DFT results

| formula | space group | case | method | remark | result |
|---|---|---|---|---|---|
| (0001) slab in vacuum with 2 cation layers cleaved from bulk wurtzite ZnO (space group P6_3mc) | - | 2×2 slab model with a 36 Å² cross section, F⁻/H⁺ added to the positive/negative side, 2 per side | HSE06 on r²SCAN+rVV10 geometries | not checked against measurements | specific surface energy (mean of both faces, relative to the crystal and free HF at 0 K) 0.24 J m-2; energy with respect to bulk wurtzite (P63mc) and gas-phase HF at 0 K 138.1 meV per cation |
| lone W adatom at a step of Ag(100) whose edge runs along a close-packed row | - | - | RPBE | the adatom is metastable, as it's lower once it enters or rearranges the surface | step-foot site energy referenced to the terrace -0.389 eV |
| H-terminated Si(110) (one H per top-layer Si atom) | - | Si atom (in C3H9Si; bonded to 3 C, and to Si of the surface) of the adsorbed product of the step Si-H* + SiMe3(NMe2) → Si-SiMe3* + HNMe2, 0.80 nm⁻² coverage | HSE06 ΔSCF on r²SCAN+rVV10 geometries | its lab check passed, but had no case like this; the product may have lower forms | Si 2p3/2 core-electron binding energy (CEBE) from the adsorbate-free substrate's vacuum level on a scale anchored to one measured line 104.58 eV; EB(Si 2p3/2) − EB(substrate Si 2p3/2) 0.62 eV |
| neutral La atom interacting with a neutral W atom in vacuum | - | collision: head-on, energy: CM frame, electronic state: lowest found | scalar-relativistic MP2 | not checked against measurements; lacks spin-orbit coupling, which matters here; far from CCSD(T), as second order isn't enough | apsis of the collision at 1 eV 1.827 Å; apsis of the collision at 3 eV 1.770 Å; apsis of the collision at 10 eV 1.654 Å |
| the gas-phase dissociative electron attachment e⁻ + BCl3(PH3) → BCl2(PH3) + Cl⁻ | - | - | r²SCAN-D4//ωB97X-D3(BJ) | not checked against measurements | thermodynamic threshold (T = 0 K) 0.68 eV |
| cubic nickel monoaluminide | Pm-3m, No. 221 | Pt_Al center, rich limits from the elemental reference phases or the onset of spontaneous vacancy formation, neglecting secondary compound phases | DFT-r2SCAN | not checked against measurements | solution energy of Pt under Ni-rich conditions, relative to bulk Pt -0.58 eV; solution energy of Pt under Al-rich conditions, relative to bulk Pt 0.48 eV |
| O interstitial defect in a low-density amorphous InGaZnO4 network (5.24 g cm⁻³) | - | site that forms a peroxide in charge state 0, with O–In bond lengths of 2.15 and 2.43 Å for one O and 2.15 and 2.23 Å for the other, EF at the CBM, referenced to ½O2 | DD-PBE0 | a learned potential made the glass; not checked against measurements, and a related check on crystals missed; one site in one model; includes a lasting rearrangement of the glass | defect formation energy, q = -2 -2.32 eV |
| COH* -> CO* + H* on RhSi(011) with the MnP structure, Si-terminated, in the b < a < c setting | - | - | optB88-vdW//rev-vdW-DF2 | the same calculation in rev-vdW-DF2 missed its lab check | energy barrier for the surface reaction from the adsorbed initial state 0.37 eV |